First-principles data

Task: estimate the GGA-PBEsol result for trigonal ordered InAs0.5Sb0.5 (space group No. 156).
Answer: min. optical phonon freq. at Γ (imag. as negative) 30.80 cm-1